According to r2SCAN+rVV10, a gain peak (mostly the symmetric O-C stretch of CH bonded to two O) in the infrared difference spectrum (after less before, reacting groups only, field normal to the surface, 20 cm-1 line width) of the step O-Ru(C5H5)* + HCOOH → O-Ru(O2CH)* + CpH (earlier: RuCp2 binds at O-H and loses Cp as CpH) on SiO$_2$(101) (α-cristobalite, 4.9 single silanols/nm²) (slab model with a cell area of 1.6 nm²) (remark: not checked against measurements; the product may have lower forms) has an infrared intensity gained (per cell, as that of one line of the same height) of 14 km/mol.
At the r2SCAN+rVV10 level, a gain peak (mostly the C-O stretch of CO bonded to W; the higher in wavenumber of 2 such) in the infrared difference spectrum (after less before, reacting groups only, field normal to the surface, 20 cm-1 line width) of the step W(CO)6 → W(CO)5* + CO* on bare (110)-oriented Mo (slab model with a cell area of 1.1 nm²) (remark: not checked against measurements; the product may have lower forms) shows an infrared intensity gained (per cell, as that of one line of the same height) of 680 km/mol.
According to r2SCAN+rVV10, a gain peak (mostly the Si-H stretch of SiH bonded to three Si; the higher in wavenumber of 2 such) in the infrared difference spectrum (after less before, reacting groups only, field normal to the surface, 20 cm-1 line width) of the step Si-H* + Mo(NtBu)2(NMe2)2 → Si-Mo(NtBu)2(NMe2)* + HNMe2 on H-passivated Si(100)-2×1 surface made up of H–Si–Si–H dimers (slab model with a cell area of 1.2 nm²) (remark: not checked against measurements; the product may have lower forms) has an infrared intensity gained (per cell, as that of one line of the same height) of 15 km/mol.